{"compound": "Y2AgC", "space_group": "R-3m", "method": "GGA-PBEsol", "elastic constant C13 [GPa]": 58.86, "elastic constant C33 [GPa]": 114.6, "elastic constant C44 [GPa]": 34.13, "Drude plasma energy (mean over directions) [eV]": 3.524, "Drude plasma energy (in the basal plane) [eV]": 3.891, "Drude plasma energy (along c) [eV]": 2.640}
{"compound": "Pt₅Ag", "space_group": "P4/mmm, tetragonal", "method": "vdW-DF-C09", "energy of formation [eV/atom]": 0.01}